* ordered Sn$_{0.75}$Ge$_{0.25}$Te$_{0.5}$Se$_{0.5}$ in Cm, monoclinic: PBE (remark: doubtful: it includes the strain energy of another functional's geometry) formation energy -0.27 eV/atom